ωB97M(2) with measured sublimation enthalpies predicts that the reaction Ru(acac)2(CO)2(g) + 2 BH3(g) → Ru(s) + 2 BH2OC(CH3)(CHC(CH3)(O))(g) + 1/2 C2H4(g) + CO2(g) (acac: acetylacetonate) (remark: the same calculation in ωB97M-V missed its lab check) has a reaction enthalpy at 298 K of -3.60 eV. ωB97M(2) with measured sublimation enthalpies predicts that the reaction Mo(CH2CHCH2)Cp(CO)2(g) + 9 O2(g) → Mo(s) + 10 CO2(g) + 5 H2(g) (remark: the same calculation in ωB97M-V missed its lab check) has a reaction enthalpy at 298 K of -38.36 eV.